Calculated properties

Task: estimate the DFT-HSE06 result for K2NaGeOF5 [I4mm] (+2.25% biaxial strain in the (110) plane, other dimensions held).
Answer: theoretical lowest direct band-gap energy E<sub>dir</sub> 5.232 eV, reciprocal of the direction-averaged inverse hole effective mass 3.165 mₑ, strain energy per atom 2.832 meV atom⁻¹ and mean in-plane stress (negative in compression) 1.773 GPa

Task: estimate the DFT-PBEsol result for La2Cr2CSi2 [I4/mmm] (at 6 GPa).
Answer: theoretical band gap E<sub>g</sub> 0.00 eV

Q: What does MN12-SX give for AgCu [No. 123] (-2% uniaxial deformation along [100]) (remark: doubtful)?
A: The Fermi velocity averaged over the Fermi surface is 14.65 10⁵ m/s.

Task: estimate the SCAN0 result for YLuN<sub>2</sub> [No. 164] (biaxially strained by -1.2% in the (0001) plane).
Answer: theoretical band gap E<sub>g</sub> 1.85 eV

Task: estimate the WC result for MgZrPdIn [No. 216].
Answer: theoretical band gap E<sub>g</sub> 0.00 eV

Task: estimate the DFT-PBEsol result for BeZn6Se7 [R3m].
Answer: conduction-band effective mass 0.11 mₑ

Task: estimate the revTPSS result for Hf<sub>2</sub>PtNiSi<sub>4</sub> [No. 6] (biaxially strained by +0.75% in the (001) plane).
Answer: theoretical band gap E<sub>g</sub> 0.00 eV

Q: What does DFT-r2SCAN give for cadmium telluride [No. 194] (under 4 GPa)?
A: The Fermi velocity averaged over the Fermi surface is 2.697 10⁵ m/s.